Calculated properties

Within r²SCAN+rVV10//rev-vdW-DF2, N$_2$H$_4$(ad) → NH$_2$NH(ad) + H(ad) on Cp/Mo(110) (Cp precoverage 2.3 × 10¹⁴ cm⁻²) (1.75 nm² cell) (remark: the same calculation in rev-vdW-DF2 missed its lab check on clean surfaces' barriers; the barrier may be too high, as the path starts above the reactants' lowest state; the clean surface's cell may differ in width) is found to have a TS energy shift, covered minus clean surface, gas-referenced of 0.51 eV.

The band of the scissor of CH2 bonded to C and N (mixed with the antisymmetric deformation of CH3 bonded to C; 2 modes per cell) at the reacting site after the step Si-H* + Hf(NEtMe)4 → Si-Hf(NEtMe)3* + HNEtMe on Si(111) slab with a single H atom adsorbed on every top-layer atom (1.2 nm² cell) was studied in PBEsol (remark: not checked against measurements; the product may have lower forms; rough, from few k-points), where its infrared intensity per cell, sum of the two in-plane polarizations equals 0.6 km/mol.

Within transition-state theory on r²SCAN+rVV10, the reaction O-H* + Ru(tmm)(CO)3 → O-Ru(CO)3(tmm·H)* (Ru(tmm)(CO)3 = tricarbonyl(trimethylenemethane)ruthenium) at a full inhibitor layer of 2,2,6,6-tetramethyl-3,5-heptanedione (enol) (bound by Hthd + OH* → C11H19O2* + H2O; 1.4 per nm²), less one molecule per cell, on amorphous SiO$_2$ with 4.1×10¹⁴ OH/cm² (1.45 nm² cell, gas at 10 Pa) (remark: not checked against measurements; one patch of a glass that a learned potential made; the slab has a lower form; with estimated vibrations) is found to have an activation energy of the reaction from the adsorbed state, from the local Arrhenius slope at 250 °C of 1.01 eV, a log10 of the frequency factor for reaction of the adsorbed molecule in s⁻¹ at 250 °C of 12.1, a lg(k/s⁻¹) for the reaction starting from the adsorbed state, 250 °C of 2.4, a common logarithm of the rate coefficient for the reverse process (per second) at 250 °C of 2.1 and a log10 of the forward turnover frequency in s⁻¹ at 250 °C, neglecting the reverse reaction of -4.2.

a free-standing (011) film of 12 cation layers cut from polar orthorhombic (Pca21) ZrO2 (polar axis c, bare, faces named by its polarization as cut) was studied in r²SCAN+rVV10 (remark: this method missed its lab check; the film left that phase as it relaxed, and what it became depends on the search), where its (d_7,8 − d$_{bulk}$)/d$_{bulk}$ for cation planes numbered from the +P face equals -23.6 %, its (d_8,9 − d$_{bulk}$)/d$_{bulk}$ for cation planes numbered from the +P face equals 30.8 %, its (d_9,10 − d$_{bulk}$)/d$_{bulk}$ for cation planes numbered from the +P face equals -26.9 %, its (d_10,11 − d$_{bulk}$)/d$_{bulk}$ for cation planes numbered from the +P face equals 39.0 % and its (d_11,12 − d$_{bulk}$)/d$_{bulk}$ for cation planes numbered from the +P face equals -36.5 %.

Within ωB97M-V//ωB97X-D3(BJ), gaseous Fe(C2Me2)(CO)3 (name: (2-butyne)tricarbonyliron) (remark: not checked against measurements; the double hybrid and the other functionals disagree) is found to have a VIE of 7.97 eV, a vertical electron affinity of 1.02 eV, an EA_ad of 1.37 eV and a vertical detachment energy (VDE) of the anion of 1.67 eV.

Within HSE06, migration of the P$_\text{As}$–V$_\text{As}$ pair in GaAs (path: the lowest for long-range travel, charge -1) (remark: the same calculation in r2SCAN missed its lab check) is found to have a pressure derivative of the migration barrier, dE_m/dP of 10.3 Å³, a strain derivative of the migration barrier for biaxial strain in the (001) plane (tensile positive), minimum over orientations of -179 meV/%, a dE_m/dε for in-plane biaxial strain, (001) plane (ε > 0 in tension, max. over orientations) of 103 meV/%, a min. dE_m/dε over orientations (uniaxial stress ∥ [110], tensile ε > 0) of -118 meV/% and a max. dE_m/dε over orientations (uniaxial stress ∥ [110], tensile ε > 0) of 106 meV/%.

An In atom (bonded to 7 O; 3.95 Å from the defect) at an O vacancy holding one H (charge -1; as H on metal; the missing O was bonded to 3 In; nearest metals In at 1.9 Å, In at 2.2 Å, In at 2.4 Å, In at 2.5 Å and Ga at 3.6 Å) in amorphous In-Ga-Zn oxide (In:Ga:Zn = 5:1:6) was studied in LAK on r²SCAN geometries (remark: such values missed their lab check, which had only other elements; a learned potential made the glass; it may ionize in a larger cell; metals trap two of the electrons, and in HSE06 such forms are almost never as stable as charge +1; includes a lasting rearrangement of the glass), where its indium-115 quadrupolar coupling C_Q equals -172 MHz.

An O atom (bonded to 1 Ga and 3 Zn; 2.39 Å from the defect) at an O vacancy (charge +2; the missing O was bonded to 2 Ga and 1 Zn; nearest metals Ga at 1.9 Å, Ga at 2.0 Å, Zn at 2.2 Å, Zn at 3.1 Å and Ga at 3.2 Å) in non-crystalline Ga-Zn oxide of metal composition Ga:Zn = 1:1 was studied in HSE06 on r²SCAN geometries (remark: such values missed their lab check; a learned potential made the glass), where its nuclear quadrupole coupling constant C_Q of ¹⁷O equals -3.48 MHz.

H_i in a-Ga-Zn-O (Ga:Zn = 1:2) (charge -1, as a hydroxyl whose O is bonded to Zn at 2.00 Å, Zn at 2.03 Å, with the next O 2.06 Å from H) was studied in r²SCAN (remark: a learned potential made the glass; this method's wavenumbers just missed their lab check), where its ω(O-H), harmonic stretch equals 3574 cm-1, its R_O-H equals 0.974 Å and its Bader net charge on hydrogen equals 0.59 e.

the gas-phase ligand exchange Si(OCH3)4 + BH3 → SiH(OCH3)3 + BH2OCH3 was studied in r²SCAN-D4//ωB97X-D3(BJ) (remark: not checked against measurements), where its enthalpy change from reactants to products at 298 K equals -35.4 kJ/mol.

Within harmonic transition-state theory on optB88-vdW//rev-vdW-DF2, the formation of CH$_3$CH(CH$_3$)CH$_3$* and TaBr$_4$* from Ta(CH$_3$CH(CH$_2$)CH$_3$)Br$_4$* and H* on the Al termination of Al$_3$Ta(110) (remark: the same calculation in rev-vdW-DF2 missed its lab check on barriers) is found to have a log10 of the forward reaction rate per site in s⁻¹ at unit coverages and 200 °C of 8.6, a log10 of the forward reaction rate per site in s⁻¹ at unit coverages and 300 °C of 9.5, a log10 of the forward reaction rate per site in s⁻¹ at unit coverages and 400 °C of 10.1 and a lg(k$_{rev}$/s⁻¹) at 300 °C, site-normalised, unit coverages of -6.6.

Ru(Me-amd)2(CO)2 adsorbed on Ru(10-15) (Me-amd: N,N'-dimethylacetamidinate) was studied in RPBE//rev-vdW-DF2 (remark: the same calculation in rev-vdW-DF2 missed its lab check; some starts fell apart, so it may be short-lived), where its energy of adsorption (negative = exothermic) equals -1.88 eV and its formation energy referenced to solid Ru and gas-phase CH$_4$, NH$_3$, H$_2$O and H$_2$ equals 13.36 eV.

the gas-phase dissociative ionization e⁻ + Mo(NtBu)F → MoF + NtBu⁺ (rearranged) + 2 e⁻ was studied in r²SCAN-D4//ωB97X-D3(BJ) (remark: not checked against measurements), where its reaction threshold energy from thermochemistry at 0 K equals 10.61 eV.

SiH4 adsorbed on bare hexagonal La2O3(0001) (coverage 0.83 per nm², intact) was studied in rev-vdW-DF2//r²SCAN+rVV10 (remark: not checked against measurements), where its adsorption energy, defined as E(adsorbate/surface) − E(surface) − E(free adsorbate) equals -0.35 eV.

Within B2GP-PLYP-D3(BJ)//ωB97X-D3(BJ), gaseous Mo(PhEt)(CO)2 (name: dicarbonyl(ethylbenzene)molybdenum) is found to have a relative electronic energy of the triplet (singlet = 0) of 0.59 eV.

Within LDA on r²SCAN+rVV10 geometries, a short-circuited Mo(110)/Hf$_{0.5}$Zr$_{0.5}$O$_2$(001)/Mo(110) capacitor with a polar Pca2_1 film (8 cation planes thick, ordered alloy, bcc Mo strained to fit the film, abrupt single-domain model, polarization counted from cubic fluorite, with 1/2 O removed and 1/2 F added for each outermost cation at its top interface, polarized away from the top interface) (remark: not checked against measurements) is found to have an out-of-plane electric field E$_z$ inside the film (negative if antiparallel to P) of -0.6 MV/cm.

the gas-phase reaction Cu(hfac)2 → Cu(hfac) + hfac (hfac: hexafluoroacetylacetonato) was studied in PBE0-D3(BJ), where its initial-state Cu-O bond length for the ligand that is lost equals 1.911 Å, its total WMBO to the leaving ligand equals 0.57, its atoms-in-molecules (AIM) charge on the leaving ligand in the reactant equals -0.64 e and its bond snapping energy (electronic, unrelaxed fragments) equals 385 kJ/mol.

Within LDA, (La, Al) co-substituted perovskite CaTiO$_3$ (1 La on Ca sites and 1 Al on Ti sites per 8 formula units) (one quasi-random cell, stress-free, space group P1, pseudocubic axes a ≤ b ≤ c) (remark: not checked against measurements) is found to have a cell length a of 3.765 Å, a cell parameter along the b axis of 3.769 Å, a lattice constant c of 3.775 Å, a volume per formula unit of 53.55 Å³, an average bond angle at the anions bridging octahedra of 155.0 ° and a maximum lattice angle deviation from 90° of 0.8 °.

Cr on Al's site in alpha-Al2O3 in R-3c (net spin 3 μB at charge 0 and 4 μB at charge -1) was studied in HISS, where its configuration-coordinate difference ΔQ between the q = 0 and q = -1 equilibrium geometries equals 1.70 amu^½ Å and its largest single-atom relaxation between charge states 0 and -1 equals 0.19 Å.

Within rev-vdW-DF2, H-H bond scission in adsorbed H$_2$ to give 2 H* on Ir(111) precovered by 7.8 F nm⁻² (1.03 nm² cell) (remark: not checked against measurements; an adsorbed state may be short-lived) is found to have a reaction energy for separately adsorbed reactants and products of -0.21 eV.

A surface Cu atom (bonded to 8 Cu, and to O of the adsorbate; 0.1 Å above the adsorbate-free surface's top heavy atom; one of 3 alike) beside reacted MoO2Cl2 (split into ClMoO2 (on Cu) and Cl (on Cu)) on bare Cu(100) (coverage 0.99 per nm²) was studied in PBEsol ΔSCF on r²SCAN+rVV10 geometries (remark: its lab check passed, but had no case like this; other products may be lower), where its copper 2p3/2 electron binding energy below the Fermi level after calibration against a single experimental peak equals 932.58 eV and its copper 2p3/2 core-electron binding energy shift (ΔCEBE) from the same level in the substrate equals -0.24 eV.

Within PW6B95-D3(BJ)//ωB97X-D3(BJ), the gas-phase abstraction Ru(EtCp)(dmpd) + OH → Ru(CH3C(CH2)CHC(CH2)CH2)(EtCp) + H2O (dmpd: 2,4-dimethylpentadienyl) (remark: the same calculation in ωB97M-V missed its lab check on transition metals' reaction enthalpies) is found to have an enthalpy change from reactants to products at 298 K of -87.5 kJ/mol.

Within RPBE + dilute-defect thermodynamics, a vacancy on the Al sublattice in Pt$_2$Al$_3$ in P$\bar{3}$m1, No. 164 (the 1a Al site) (remark: not checked against measurements) is found to have an effective energy of formation of the defect at low temperature, stoichiometric crystal of 1.48 eV.

A surface W atom (bonded to H and 10 W, and to Si of the adsorbate; 0.1 Å above the adsorbate-free surface's top heavy atom; one of 3 alike) beside reacted SiH4 (split into SiH3 (on W) and H (on W)) on clean (110) surface of tungsten (coverage 0.88 per nm²) was studied in r²SCAN+rVV10 (remark: other products may be lower), where its interatomic distance between bonded W and H atoms equals 1.81 Å, its minimum W–W bond length equals 2.71 Å, its length of the longest tungsten–tungsten bond equals 3.23 Å and its tungsten–silicon bond distance to the adsorbate equals 2.49 Å.

Within PBEsol (partly with r²SCAN force constants) + T-matrix and Boltzmann transport, a C-on-Sb substitution in AlSb (charge -1, no free-carrier scattering) (remark: the same calculation in r2SCAN missed its lab check on dopants that give free carriers; the defect's scattering is probably a little low) is found to have a defect concentration for a 10% reduction in lattice thermal conductivity at 300 K of 6.8e+18 per cm³ and a defect concentration for a 50% reduction in lattice thermal conductivity at 300 K of 1.1e+20 per cm³.

SiH3Cl adsorbed on Co/Si-terminated CoSi(100) was studied in detailed balance with unit sticking on rev-vdW-DF2 (remark: this method missed its lab check on binding energies), where its log10(k$_d$/s⁻¹) for desorption at 200 °C equals 0.5, its log10(k$_d$/s⁻¹) for desorption at 300 °C equals 3.3 and its log10(k$_d$/s⁻¹) for desorption at 400 °C equals 5.2.

Within ωB97M-V/SMD//B3LYP-D4, the transition state of the second step of aqueous silicon–nitrogen bond cleavage by HF$_2$⁻ in the silicon nitride model compound Si(OH)F$_2$–NHSiH$_3$ (3 further explicit waters, etchant at 1 mol/L, associative path; at this point: H transfer) is found to have a Wiberg bond index of the Si–N bond to the leaving group of 0.62, an intrinsic atomic orbital (IAO) charge on the Si center of 1.98 e and a net atomic charge of the leaving N from IAO population analysis of -1.09 e.

As measured, NbSi2 (P6222) has a work function of 4.18 eV (298 K). The (10$\bar{1}$1) face of NbSi$_2$ in P6$_4$22, No. 181 (outer planes as cut: Si/Si/Si/NbSi at depths of 0.0/0.1/0.7/1.2 Å) was studied in optB88-vdW//rev-vdW-DF2 (remark: not checked against measurements), where its workfunction equals 5.1 eV.

Within HSE06, oxygen vacancy with 2 incorporated hydrogen atoms near the interface of amorphous HfO$_2$ on amorphous InGaZn$_4$O$_7$ (1.0 Å into the amorphous HfO2 from interface 1) (remark: one site in one model; not checked against measurements) is found to have a binding energy against dissociation into 2 free H atoms (positive = bound), with charge +1 conserved of 4.12 eV and a binding energy against dissociation into 2 free H atoms (positive = bound), with charge 0 conserved of 5.56 eV.

the gas-phase dissociation 1,3-C4H6⁺ → CH2CHCCH2 + H⁺ (parent molecule: 1,3-butadiene) was studied in ωB97M-V//ωB97X-D3(BJ) (remark: not checked against measurements), where its fragmentation energy at 0 K equals 8.89 eV.

An In atom (neighbours O at 2.02, 2.12, 2.14, 2.17 and 2.26 Å; nearest metal Zn at 3.02 Å) in amorphous 1:1:4 indium-gallium-zinc oxide (defect-free, quenched sample 2) was studied in HSE06 ΔSCF on r²SCAN geometries (remark: not checked against measurements; a learned potential made the glass), where its core-electron binding energy shift ΔCEBE of In 3d from the In mean in the defect-free film equals -0.23 eV.

Within HSE06, O vacancy in amorphous In–Ga–Zn–O with a cation ratio In:Ga:Zn of 2:3:1 (174-atom sample no. 1) (remark: a learned potential made the glass; not checked against measurements) is found to have a long-range migration barrier from the lowest-energy site, charge state +2 of 1.68 eV.